When Cd2Bi [P-6m2] is calculated with DFT (PBE), the E_f is 0.12 eV/atom.